Computed values

KAlO3 in P4mm by r²SCAN-L => cell volume per atom 13.8 A^3/atom
CsKPdCl4 in Pmmm by SevenNet-l3i5 (machine-learned potential) => cell volume per atom 35.3 A^3/atom